First-principles data

- MnFe2Ni9 [#65]: MACE-MPA-0 (machine-learned potential) bulk modulus 204 GPa
- Na2H2OS [#6]: PBE mean electron effective mass 0.40 electron masses
- Pt2Ni6GeSi3 [#6]: SevenNet-l3i5 (machine-learned potential) (remark: doubtful: it relaxed to a cell whose proportions differ from the given one's by over 8%; without LO-TO splitting) highest zone-center phonon frequency 408 cm⁻¹
- Pb2TiRuO6 [P4/mmm]: PBE formation energy -1.62 eV per atom
- HfZrS4, sheet: PBE ionization potential 6.55 eV
- SnGe11 [#156]: PET-OMAD-S (machine-learned potential) lowest optical phonon at the zone centre (negative if imaginary) 31.93 cm⁻¹
- Nb3VC2N2 [#160], in the unit cell of Hf3VC2N2: PBEsol density of states within about 0.2 eV of the Fermi level 0.516 states/eV per atom
- InGaSb2 [P1], Cm order with 58% unlike pairs: PBEsol energy relative to the P3m1 order -5.155 meV/atom
- SnGePb4 [P3m1]: PBE density of states within about 0.2 eV of the Fermi level 0.220 states/eV per atom
- Pd6Ge2Si [#174]: PBE density 9.866 g/cm³, mean distance to the nearest neighbour 2.504 Å
- SrGa2 [#191], uniaxial strain ε = +0.8% along [1-100]: PET-OMAD-S (machine-learned potential) (remark: without LO-TO splitting) highest zone-center phonon frequency 221 cm⁻¹
- TaNb2C3 [#155]: revPBE lowest optical phonon at the zone centre (negative if imaginary) 142.3 cm⁻¹